Simulation summary

GGA-PBEsol predicts that Pt_2 on clean distorted-cubic TaN(100) (most stable horizontal arrangement) (remark: a soft, vacancy-free slab, unlike the real crystal) has a shortest Pt-Pt internuclear distance in the cluster of 2.58 Å, a shortest bond length to surface Ta of 2.62 Å, a Q_Bader of the cluster of -1.20 e, a cluster-projected net spin moment, Hirshfeld scheme of 0.0 μ_B and a binding energy of the cluster to the surface, relative to the free cluster in the same frozen geometry (positive if bound) of 7.31 eV.